DFT results

compound	symmetry	system	functional	H–O bond length at the defect [Å]	d(H···O) from the defect H to the closest acceptor it faces [Å]
HfO2	Pca21	Sc on Hf's site next to interstitial H, charge 0, C1 symmetry	PBEsol at r2SCAN's lattice	0.988	2.014